{"compound": "(110)-oriented tetragonal NbCo4Al5 surface", "space_group": "P4/mmm, No. 123", "system": "8.0 Å thick film", "method": "r2SCAN", "nearest-neighbor distance averaged over all atoms [Å]": 2.439, "vertical distance between the film's topmost and bottommost nuclei [Å]": 6.187, "shortest interatomic contact [Å]": 2.369}